At the VASP (PBEsol with hybrid band edges) level, aluminum-doped 4H-SiC with a doping concentration of 10^19.6 cm⁻³, grown at 1200 °C, an anion share of 0.8 and a hydrogen pressure of 10^0 bar (remark: hydrogen from H2 or its compound with the anion, whichever gives it the lower chemical potential) shows a log₁₀(p/cm⁻³) of 16.47, a thermal ionisation energy of the acceptor of 0.354 eV, a log₁₀ of the solubility C<sub>sol</sub> in cm⁻³ of 18.44 and a dopant chemical potential relative to saturation of 0.558 eV.

According to HSE (33% exact exchange) defect energies in mass action, SnSe doped to 10^20.42 cm⁻³ with sodium and grown at 700 °C with the anion chemical potential a fraction 1 of the way from the anion-poor to the anion-rich limit has a log₁₀(p/cm⁻³) of 20.41, a log₁₀(compensating charge density/cm⁻³) of 18.48 and a dopant chemical potential relative to saturation of 0.145 eV.

At the VASP (PBEsol) level, GaAs doped to 10^15.4 cm⁻³ with beryllium and grown at 480 °C with the anion chemical potential a fraction 0.8 of the way from the anion-poor to the anion-rich limit shows a log₁₀(p/cm⁻³) of 16.42, a log₁₀ of the solubility C<sub>sol</sub> in cm⁻³ of 20.40 and a dopant chemical potential relative to saturation of -1.15 eV.

At the VASP (PBEsol with hybrid band edges) level, SnS, doped with 10^18.41 cm⁻³ Na, grown at 300 °C with anion share 1 shows a log₁₀(p/cm⁻³) of 18.52, a thermal ionisation energy of the acceptor of 0.00140 eV and a dopant chemical potential relative to saturation of -0.302 eV.

At the DFT code (r2SCAN) level, WS<sub>2</sub> doped to 10^20.17 cm⁻³ with niobium, grown at 1050 °C in 10^−3.5 bar of hydrogen with the anion chemical potential a fraction 0.6 of the way from the anion-poor to the anion-rich limit, and subsequently annealed at 600 °C (remark: hydrogen from H2 or its compound with the anion, whichever gives it the lower chemical potential) shows a log₁₀(p/cm⁻³) of 20.17, a thermal ionisation energy of the acceptor of 0.110 eV, a log₁₀ of the solubility C<sub>sol</sub> in cm⁻³ of 20.72 and a dopant chemical potential relative to saturation of -0.363 eV.

According to VASP (PBEsol), germanium (dopant: gallium, concentration: 10^20.42 atoms/cm³, growth temperature: 700 °C) has a log₁₀(p/cm⁻³) of 20.42 and a log₁₀ of the solubility C<sub>sol</sub> in cm⁻³ of 20.83.

According to VASP (PBEsol), ZnTe doped to 10^16 cm⁻³ with copper, grown at 850 °C in 10^−1 bar of hydrogen with the anion chemical potential a fraction 1 of the way from the anion-poor to the anion-rich limit, and subsequently annealed at 500 °C has a log₁₀(p/cm⁻³) of 19.19, a thermal ionisation energy of the acceptor of 0.0622 eV, a log₁₀(compensating charge density/cm⁻³) of 13.92 and a dopant chemical potential relative to saturation of -1.32 eV.

At the VASP (PBEsol with hybrid band edges) level, CuI doped to 10^15 cm⁻³ with selenium and grown at 200 °C with the anion chemical potential a fraction 0.8 of the way from the anion-poor to the anion-rich limit shows a log₁₀(p/cm⁻³) of 18.71, a log₁₀(compensating charge density/cm⁻³) of 16.37, a log₁₀ of the solubility C<sub>sol</sub> in cm⁻³ of 15.37 and a dopant chemical potential relative to saturation of -0.0173 eV.

According to VASP (PBEsol with hybrid band edges), GaSe co-doped with 10^17.25 cm⁻³ P and 10^16 cm⁻³ O and grown at 710 °C with an anion share of 1 has a log₁₀(p/cm⁻³) of 15.11, a thermal ionisation energy of the acceptor of 0.273 eV, a log₁₀(compensating charge density/cm⁻³) of 16.43 and a dopant chemical potential relative to saturation of 0.0342 eV.